N on O's site in amorphous In-Ga-Zn oxide (In:Ga:Zn = 2:1:1), charge -1, as a nitride ion, with N bonded to Zn at 1.89 Å, In at 2.09 Å, In at 2.10 Å, In at 2.13 Å by DFT (r2SCAN) (remark: a learned potential made the glass) -> largest harmonic vibrational wavenumber with only the defect atoms free to move 660 cm⁻¹, atoms-in-molecules (AIM) charge on that nitrogen atom -1.52 e
wurtzite BeO, F on the O site (FO), charge +1, atom: O with 4 Be at 1.58 to 1.68 Å, 2.7 Å from the defect by HSE06 ΔSCF on r2SCAN geometries (remark: such values missed their lab check) -> O 1s core-level shift relative to the perfect crystal 0.82 eV